First-principles data

At the PBEsol level, rs-Al0.75Sc0.25N with 12.5% Si and 4.17% charge-compensating vacancies on the cation sites (fully relaxed, single Al28Sc12Si6N48 SQS) (remark: the same calculation in r2SCAN+rVV10 missed its lab check) shows an energy relative to the wurtzite phase of 114.0 meV per formula unit.